Calculated properties

| Compound | Symmetry | System | Method | Remark | Result |
|---|---|---|---|---|---|
| cubic Cu4IrTa | #216 | - | PBEsol | - | ΔE_f -0.15 eV per atom |
| cubic MgO2 | #205 | (001) plane strained biaxially by -1.5% | PBEsol | - | min. optical phonon freq. at Γ (imag. as negative) 213.6 cm-1; average electronic part of the relative permittivity 3.022; static refractive index n(0) averaged over directions 1.738 |
| orthorhombic ordered KTa0.5Nb0.5O3 | #44 | - | r2SCAN | - | cell parameter a 5.675 Å; unit-cell parameter b 7.960 Å; length of lattice vector c 5.687 Å; ρ_calc 5.793 g/cc; mean nearest-neighbour (NN) spacing 2.095 Å |
| rhombohedral ScCdSe2 | #166 | - | PBEsol | - | elastic modulus C13 34.61 GPa; elastic modulus C33 104.5 GPa; elastic modulus C44 27.17 GPa; free-carrier plasma energy averaged over all directions 3.297 eV; in-plane Drude plasma frequency 2.539 eV; Drude plasma energy ħω_p along the c axis 4.441 eV |
| tetragonal Ga2TiMg | #123 | uniaxially strained by +1.6% along [001] | r2SCAN | - | min. optical phonon freq. at Γ (imag. as negative) 146.6 cm-1 |
| Rb2Na2HfTe4 | C222 | - | PET-OMat-S (machine-learned potential) | without LO-TO splitting | maximum zone-center phonon frequency (no LO-TO splitting) 209 cm-1 |
| MgTiIrGa | F-43m | - | r2SCAN | - | elastic modulus C44 117.7 GPa; polycrystalline Poisson's ratio ν (Hill average) 0.327 |
| rhombohedral In4NAs2P | #160 | - | r2SCAN+rVV10 | doubtful: it includes the strain energy of another functional's geometry | ΔE_f -0.14 eV per atom |